{"formula": "NbO6Rb2V", "sg": "Fm-3m, No. 225", "xc": "PET-OMAD-S (machine-learned potential)", "atomic volume [Å3/atom]": 12.1}
{"formula": "GaMgO4Sc", "sg": "R3m, No. 160", "case": "+4.5% uniaxial strain along [0001]", "xc": "optB86b-vdW", "atomic volume [Å3/atom]": 11.6}